Simulation summary

Compound; Theory; Remark; Result
I41md NbP(001) on Pca21 HfO2(100); r2SCAN+rVV10 with HSE06 band edges; this method failed a lab check: a barrier's change between two metals on one substrate; "electron injection barrier 1.81 eV; hole injection barrier 4.23 eV"
Pm-3m TmIn3(110) on Fd-3m Bi2Sn2O7(110); r2SCAN+rVV10 with HSE06 band edges; "this method failed a lab check: a barrier's change between two metals on one substrate; 4f levels left out"; hole injection barrier 3.09 eV
Nb₀.₉Ti₀.₁O₂.₄₅/SiGe heterojunction; r2SCAN with hybrid band edges; "a learned potential made the glass; this method failed its lab check"; "conduction-band offset (Nb₀.₉Ti₀.₁O₂.₄₅ minus SiGe) 0.386 eV; valence-band offset (SiGe minus Nb₀.₉Ti₀.₁O₂.₄₅) 4.137 eV"
SrTiO₃–NaTa₀.₂₅Nb₀.₇₅O₃ heterointerface on a (001) SrTiO₃ substrate; a dielectric-dependent hybrid + SOC; -; "valence-band offset (SrTiO₃ minus NaTa₀.₂₅Nb₀.₇₅O₃) 0.430 eV; theoretical energy gap of SrTiO₃ 3.447 eV; theoretical energy gap of NaTa₀.₂₅Nb₀.₇₅O₃ 3.614 eV"
Ag(111) deposited on Li₂O(110); r2SCAN+rVV10; this method failed a lab check: a work of adhesion's change between two substrates; "interfacial cleavage energy 0.87 J/m2; work of adhesion (capped at twice the metal surface energy) 0.87 J/m2; wetting angle θ 107 deg"
tetragonal ZnGeAs₂(100) covered by tetragonal ZnGeP₂(100), coincidence cell 3; r2SCAN+rVV10 with HSE06 band edges; not checked against measurements; "valence-band offset (ZnGeP₂ minus ZnGeAs₂) -0.50 eV; conduction-band offset (ZnGeP₂ minus ZnGeAs₂) 0.35 eV"
cubic ScRh₃(111) covered by hexagonal Ti₂GaC(0001); r2SCAN+rVV10; -; "work of separation (WoS) 4.87 J/m2; shortest interatomic distance across the interface 2.48 Å; contact potential V_c 0.29 eV"
crystalline Be₃Ni gate electrode on HfSiO₄, with 4.5 O/nm² at the interface; r²SCAN; a learned potential made the glass; "metal work function after separation from the dielectric 3.910 eV; unrelaxed W_sep 2.582 J/m2"
C2/m Nb2Se(001) on I4/mmm Na2HgO2(001); r2SCAN+rVV10; -; "shortest interatomic distance across the interface 1.79 Å; potential step due to the interface dipole 0.02 eV"
P-3m1 Ca(OH)2(0001) on monolayer InSe; r2SCAN+rVV10; this method missed its lab check; "total (electronic + ionic) dielectric constant of the film's bulk phase along the interface normal 4.34; bulk electronic dielectric constant of the film material normal to the interface 2.49"
MgSeTe (Te fraction 0.25)–GaSb heterointerface on a (110) GaSb substrate; HSE06 + SOC; this method failed a lab check: barrier for electrons; conduction-band offset (GaSb minus MgSe₀.₇₅Te₀.₂₅) -0.243 eV
cubic ScPd₃(111) covered by hexagonal La₁₀Si₈O₃(101̄0); r2SCAN+rVV10; -; "work of separation (WoS) 2.82 J/m2; shortest interatomic distance across the interface 2.44 Å; contact potential V_c -1.56 eV"
P63/mmc Ho(10-10) on I-42d CaGeN2(100); r2SCAN+rVV10; -; "shortest interatomic distance across the interface 2.11 Å; potential step due to the interface dipole 0.66 eV"
AlGaSb (Al fraction 0.1875)–In₀.₆₈₇₅Al₀.₁₂₅Ga₀.₁₈₇₅As heterointerface on a (001) AlAs₀.₁₂₅Sb₀.₈₇₅ substrate; HSE06 + SOC; -; "conduction-band offset (In₀.₆₈₇₅Al₀.₁₂₅Ga₀.₁₈₇₅As minus Al₀.₁₈₇₅Ga₀.₈₁₂₅Sb) -0.859 eV; valence-band offset (Al₀.₁₈₇₅Ga₀.₈₁₂₅Sb minus In₀.₆₈₇₅Al₀.₁₂₅Ga₀.₁₈₇₅As) 0.468 eV; theoretical energy gap of Al₀.₁₈₇₅Ga₀.₈₁₂₅Sb 0.805 eV; theoretical energy gap of In₀.₆₈₇₅Al₀.₁₂₅Ga₀.₁₈₇₅As 0.414 eV"
hexagonal MoP(101̄1) covered by monoclinic MoTe₂(001); r2SCAN+rVV10; -; "work of separation (WoS) 1.25 J/m2; shortest interatomic distance across the interface 2.67 Å; contact potential V_c 0.31 eV"
Fm-3m Au(110) on I4122 CdAs2(110); r2SCAN+rVV10; this method failed a lab check: work of separation; work of separation (WoS) 1.54 J/m2
monolayer phosphorene on TiSe2; r2SCAN+rVV10 with HSE06 band edges; this method failed a lab check: a barrier's change between two contacts, against spectra; "electron injection barrier 1.261 eV; hole injection barrier 0.256 eV"
NiSb/AlSb(001) stack; r2SCAN with HSE06 band edges; "this method failed a lab check: a barrier's change between two contacts on one III–V crystal; this method failed a lab check: a barrier's change between two nitrides or other such compounds on Si or Ge"; "electron injection barrier 1.10 eV; hole injection barrier 0.47 eV"
hexagonal NbGe₂(101̄0) deposited on tetragonal AlGaAs₂(100) [zincblende (110)]; r2SCAN+rVV10 with HSE06 band edges; this method failed a lab check: a barrier's change between two metals on one substrate; "electron injection barrier 0.89 eV; hole injection barrier 0.86 eV"
Sb(0001) deposited on CdF₂(110); r2SCAN+rVV10; this method failed a lab check: a work of adhesion's change between two substrates; "interfacial cleavage energy 0.55 J/m2; work of adhesion (capped at twice the metal surface energy) 0.55 J/m2"
P63/mmc Zr2InN(0001) on Fm-3m CaTe(100); r2SCAN+rVV10; -; "shortest interatomic distance across the interface 2.94 Å; potential step due to the interface dipole 1.84 eV"
BaTiO₃–BiScO₃ heterointerface on a (001) BaTiO₃ substrate; a dielectric-dependent hybrid + SOC; -; "valence-band offset (BaTiO₃ minus BiScO₃) -0.690 eV; theoretical energy gap of BaTiO₃ 3.187 eV; theoretical energy gap of BiScO₃ 3.520 eV"
NiAl(110) deposited on polar orthorhombic hafnia-structured ZrO₂(210); r2SCAN+rVV10; -; film–substrate separation 1.82 Å
InPSb (Sb fraction 0.4375)–InAsP (P fraction 0.375) heterointerface on a (001) GaSb substrate; HSE06 + SOC; -; "conduction-band offset (InAs₀.₆₂₅P₀.₃₇₅ minus InP₀.₅₆₂₅Sb₀.₄₃₇₅) -0.298 eV; valence-band offset (InP₀.₅₆₂₅Sb₀.₄₃₇₅ minus InAs₀.₆₂₅P₀.₃₇₅) 0.303 eV; theoretical energy gap of InP₀.₅₆₂₅Sb₀.₄₃₇₅ 0.513 eV; theoretical energy gap of InAs₀.₆₂₅P₀.₃₇₅ 0.517 eV"
orthorhombic ZnAs(010) covered by cubic Mo(110); r2SCAN+rVV10; this method failed a lab check: work of separation; work of separation (WoS) 2.75 J/m2
cubic ZnSe(100) covered by cubic LiH(100); r2SCAN+rVV10; -; "work of separation (WoS) 0.61 J/m2; shortest interatomic distance across the interface 1.73 Å; potential step due to the interface dipole -1.43 eV"
RhBi₂/H-terminated diamond(110) stack; r2SCAN with HSE06 band edges; this method failed its lab check; "electron injection barrier 4.90 eV; hole injection barrier 0.39 eV"
PbSnO₃–BaZr₀.₂₅Ti₀.₇₅O₃ heterointerface on a (001) BaZr₀.₂₅Ti₀.₇₅O₃ substrate; a dielectric-dependent hybrid + SOC; this method failed a lab check: barrier for electrons; conduction-band offset (BaZr₀.₂₅Ti₀.₇₅O₃ minus PbSnO₃) -0.066 eV
trigonal Sm₂O₂S(0001) covered by monoclinic Ta₂Se₃(101̄); r2SCAN+rVV10; this method failed a lab check: work of separation; work of separation (WoS) 0.56 J/m2
Zr₅Si₃/Si(110) stack, with Pt segregation; r²SCAN; -; areal energy density of the interface 0.21 J/m2
Mg2Y on AlGaN2(000-1); r2SCAN with HSE06 band edges; this method failed its lab check; "electron injection barrier 1.46 eV; hole injection barrier 2.73 eV"
orthorhombic MoO₃(100) covered by tetragonal CoSn₂(110); r2SCAN+rVV10; -; "shortest interatomic distance across the interface 1.89 Å; potential step due to the interface dipole -2.15 eV"